Calculated properties

At the RPBE on rescaled r2SCAN geometries level, a freestanding [110]-oriented nanowire, 0.57 nm in diameter, of AlRh [Pm3̄m] (wire stoichiometry Al₄Rh₄, 8 atoms in the 1D unit cell) (remark: this method missed its lab check on elements' work functions) shows a work function Φ of 4.20 eV.

According to r2SCAN+rVV10, pseudomorphic Mg on Zr(0001) (3 monolayers) (remark: the slab's magnetism may be an artefact) has a Φ of 3.99 eV, a shortest interfacial bond length to substrate Zr of 3.23 angstrom and an absolute value of the Hirshfeld-projected spin moment per atom, top layer of 0.00 μB.

According to r2SCAN meta-GGA, a free-standing 1.1 nm thick (100) film of Mo [Im-3m] (7 atomic layers, with 10.1 N atoms/nm² adsorbed in an ordered layer on the top face) (remark: this method missed its lab check on elements' work functions; magnetic here, unlike the bulk, perhaps spuriously) has an electron work function W, mean of the top and bottom sides of 3.69 eV.

According to r2SCAN+rVV10, an inhibitor layer of bis(dimethylamino)dimethylsilane (bound by SiMe2(NMe2)2 → SiC6H17N2* + ½ H2) on bare (111) face of platinum (grafting density 0.6 molecules/nm², 1.67 nm² simulation cell) has a Φ of 4.22 eV.

According to r2SCAN meta-GGA, a free-standing 0.76 nm diameter [110] nanowire of Cu [Fm-3m] (10 atoms per repeat) (remark: this method missed its lab check on elements' work functions) has a work function Φ of 4.54 eV.

At the rev-vdW-DF2 level, an adlayer of acac on Ni-terminated δ-Ni2Si(100) (axes b < a < c) (1.05 nm² cell, acac: acetylacetonate) (remark: a forced packing, past saturation) shows an electron work function at a surface coverage of 4.8 nm⁻² of 4.36 eV and an average Bader charge per adsorbate at a coverage of 4.8 nm⁻² of -0.68 e.

At the r2SCAN+rVV10 level, an inhibitor layer of trimethoxy(propyl)silane (bound by Si(nPr)(OMe)3 + H* → SiC5H13O2* + CH4O) on TiN(111) ending in a complete oxygen layer at the would-be nitrogen sites, with every third O atom bonded to H (grafting density 0.6 molecules/nm², 1.62 nm² simulation cell) shows a Φ of 3.28 eV.

At the r2SCAN meta-GGA level, a free-standing 0.19 nm thick (100) film of Ir [Fm-3m] (1 atomic layer) (remark: this method missed its lab check on elements' work functions; the relaxation wasn't fully converged; magnetic here, unlike the bulk, perhaps spuriously) shows a work function Φ of 5.71 eV.

At the RPBE on rescaled r2SCAN geometries level, a freestanding 3.02-nm-thick (111)-oriented thin film of W [Im3̄m] (33 ML thick) (remark: this method missed its lab check on elements' work functions) shows a work function Φ of 4.04 eV.

At the rev-vdW-DF2 level, an adlayer of (CH3)3CN on N-terminated ε-TaN(10-11) (1.96 nm² cell) shows an electron work function at a surface coverage of 2.0 nm⁻² of 3.48 eV, an average Bader charge per adsorbate at a coverage of 2.0 nm⁻² of -0.99 e, an electron work function at a surface coverage of 2.6 nm⁻² of 3.33 eV, an average Bader charge per adsorbate at a coverage of 2.6 nm⁻² of -1.00 e, an electron work function at a surface coverage of 3.1 nm⁻² of 3.38 eV and an average Bader charge per adsorbate at a coverage of 3.1 nm⁻² of -0.98 e.

At the rev-vdW-DF2//r2SCAN+rVV10 level, the Rh(100) surface carrying 27.9 adsorbed oxygen atoms per nm², with no termination before adsorption (surface unit cell of 1.15 nm²) (remark: a rebuilt layer, which a real surface needn't reach; r2SCAN+rVV10 missed its lab check on level shifts) shows a Φ of 7.15 eV and a work function change relative to the unmodified surface of 1.77 eV.

At the PBEsol on rescaled r2SCAN geometries level, a free-standing 0.55 nm diameter [100] nanowire of TiSi2 [Cmcm] (6 atoms per repeat, as Ti2Si4) (remark: this method missed its lab check on elements' work functions) shows a work function Φ of 3.82 eV.

At the r2SCAN+rVV10 level, an inhibitor layer of benzaldehyde (bound by benzaldehyde → C7H5O* + ½ H2) on bare Ru(0001) (1.57 nm² cell, 0.6 molecules per nm²) shows a Φ of 4.65 eV.

According to r2SCAN+rVV10, pseudomorphic Cu on V(110) (1 monolayer) (remark: the slab's magnetism may be an artefact) has a Φ of 4.21 eV, a minimum first-layer–substrate V distance of 2.50 angstrom, a mean Bader charge per first-layer atom of -0.33 e, an absolute value of the Hirshfeld-projected spin moment per atom, top layer of 0.01 μB and a d-band centre of the outermost atomic layer, referenced to the Fermi energy of -2.91 eV.

At the RPBE//r2SCAN+rVV10 level, the Al(110) surface carrying 4.4 adsorbed iodine atoms per nm², with no termination before adsorption (surface unit cell of 0.90 nm²) (remark: r2SCAN+rVV10 missed its lab check on level shifts) shows a Φ of 4.32 eV and a work function change relative to the unmodified surface of 0.29 eV.

According to rev-vdW-DF2//r2SCAN+rVV10, the Pd(111) surface carrying 11.4 adsorbed hydrogen atoms per nm², with no termination before adsorption (surface unit cell of 0.79 nm²) (remark: r2SCAN+rVV10 missed its lab check on level shifts; r2SCAN+rVV10's magnetism here may be an artefact) has a Φ of 5.59 eV and a work function change relative to the unmodified surface of 0.09 eV.

At the r2SCAN meta-GGA level, a freestanding [21̄1̄0]-oriented nanowire, 0.48 nm in diameter, of NbSi₂ [P6₂22] (wire stoichiometry Nb₂Si₄, 6 atoms in the 1D unit cell) (remark: this method missed its lab check on elements' work functions; partly reconstructed from the ideal cut; counted from a Fermi level inside its gap) shows a work function Φ of 4.32 eV.

According to r2SCAN meta-GGA, a free-standing 1.77 nm thick (001) film of NbAs [I41md] (12 atomic layers, unlike faces with the top one Nb-terminated, with 8.3 N atoms/nm² adsorbed in an ordered layer on the top face) (remark: this method missed its lab check on elements' work functions) has an electron work function W, mean of the top and bottom sides of 5.98 eV.

According to r2SCAN+rVV10, pseudomorphic Ir on Ag(110) (1 monolayer) has a Φ of 5.14 eV, a shortest interfacial bond length to substrate Ag of 2.70 angstrom, a mean Bader charge per first-layer atom of -0.20 e, an absolute value of the Hirshfeld-projected spin moment per atom, top layer of 1.22 μB and a d-band centre of the outermost atomic layer, referenced to the Fermi energy of -1.42 eV.

At the rev-vdW-DF2 level, C adatom overlayer on Co/Si-terminated CoSi(100) (1.17 nm² surface supercell) (remark: the surface itself rearranges; may be far too high, as forms that rebuild the surface were set aside) shows an electron work function at a surface coverage of 10.2 nm⁻² of 4.64 eV and an average Bader charge per adsorbate at a coverage of 10.2 nm⁻² of -1.55 e.

At the PBEsol on rescaled r2SCAN geometries level, a freestanding [110]-oriented nanowire, 1.01 nm in diameter, of CoSi₂ [Fm3̄m] (wire stoichiometry Co₈Si₁₆, 24 atoms in the 1D unit cell) (remark: this method missed its lab check on elements' work functions; run without spin, though it may be magnetic) shows a work function Φ of 4.71 eV.

At the rev-vdW-DF2 level, Al(CH₃)* on Al/Ir-terminated IrAl(110) (1.02 nm² surface supercell) shows an electron work function at a surface coverage of 8.8 nm⁻² of 3.71 eV, an average Bader charge per adsorbate at a coverage of 8.8 nm⁻² of 0.96 e and an electron work function at a surface coverage of 9.8 nm⁻² of 4.02 eV.

At the rev-vdW-DF2 level, N(CH₃)₂* on Hf/N-terminated HfN(100) (1.03 nm² surface supercell) (remark: the program warned about an electronic state) shows an electron work function at a surface coverage of 1.0 nm⁻² of 2.93 eV, an average Bader charge per adsorbate at a coverage of 1.0 nm⁻² of -0.64 e, an electron work function at a surface coverage of 1.9 nm⁻² of 2.99 eV, an average Bader charge per adsorbate at a coverage of 1.9 nm⁻² of -0.62 e, an electron work function at a surface coverage of 2.9 nm⁻² of 3.06 eV and an average Bader charge per adsorbate at a coverage of 2.9 nm⁻² of -0.61 e.

According to r2SCAN+rVV10, RuAl (110) surface, bare before adsorption, with 8.0 × 10¹⁴ F atoms/cm² adsorbed (surface unit cell of 1.00 nm²) (remark: a rebuilt layer, which a real surface needn't reach; r2SCAN+rVV10's magnetism here may be an artefact; this method missed its lab check on level shifts) has a Φ of 4.42 eV and a work function change relative to the unmodified surface of -0.41 eV.

At the RPBE on rescaled r2SCAN geometries level, a freestanding 0.73-nm-thick (100)-oriented thin film of AlPt [P2₁3] (6-atomic-layer slab, Al/Pt termination on both sides, each cut 0.92 Å above the adjacent Al/Pt layer) (remark: this method missed its lab check on elements' work functions) shows a work function Φ of 4.43 eV.

According to r2SCAN+rVV10, one Pd atom on free-standing nanoporous graphene with a pore made by removing one carbon hexagon, its 6 rim atoms replaced by O (relaxed adsorbed position, 66 atoms per periodic cell of the sheet) has a work function Φ from the vacuum level on the atom's side of 3.79 eV.

According to rev-vdW-DF2, CHC* on Si-terminated tetragonal WSi₂(112) (1.24 nm² surface supercell) (remark: the surface itself rearranges) has an electron work function at a surface coverage of 11.3 nm⁻² of 3.57 eV, an average Bader charge per adsorbate at a coverage of 11.3 nm⁻² of -1.83 e, an electron work function at a surface coverage of 12.9 nm⁻² of 3.55 eV and an average Bader charge per adsorbate at a coverage of 12.9 nm⁻² of -1.80 e.

According to rev-vdW-DF2//r2SCAN+rVV10, initially bare NiAl(110), after adsorbing 1.1 Cl per nm² (0.92 nm² cell) (remark: r2SCAN+rVV10 missed its lab check on level shifts) has a Φ of 4.86 eV and a work function change relative to the unmodified surface of -0.03 eV.

According to rev-vdW-DF2, I adlayer on the Si-terminated Mo₅Si₃(110) surface (1.01 nm² surface supercell) has an electron work function at a surface coverage of 1.0 nm⁻² of 4.85 eV, an average Bader charge per adsorbate at a coverage of 1.0 nm⁻² of -0.34 e, an electron work function at a surface coverage of 2.0 nm⁻² of 4.79 eV, an average Bader charge per adsorbate at a coverage of 2.0 nm⁻² of -0.34 e, an electron work function at a surface coverage of 3.0 nm⁻² of 4.74 eV and an average Bader charge per adsorbate at a coverage of 3.0 nm⁻² of -0.34 e.

At the r2SCAN+rVV10 level, a fully strained (unrelaxed in-plane) epitaxial Ir layer on Nb(100) (3-layer film) shows a Φ of 4.64 eV, a shortest interfacial bond length to substrate Nb of 2.68 angstrom, a mean Bader charge per first-layer atom of -0.89 e, an absolute value of the Hirshfeld-projected spin moment per atom, top layer of 0.61 μB and a d-band centre of the outermost atomic layer, referenced to the Fermi energy of -2.26 eV.

At the r2SCAN meta-GGA level, a freestanding 0.64-nm-thick (001)-oriented thin film of RhSi [Pnma] (8-atomic-layer slab, Si-terminated on both sides, unrelaxed spacing of 0.93 Å to the subsurface Rh layer) (remark: this method missed its lab check on elements' work functions) shows a work function Φ of 4.93 eV.

At the r2SCAN+rVV10 level, single magnesium adatom on suspended monolayer TiS₂ (1T polytype) without defects (relaxed adsorbed position, 48 atoms per periodic cell of the sheet) shows a work function Φ from the vacuum level on the atom's side of 4.81 eV.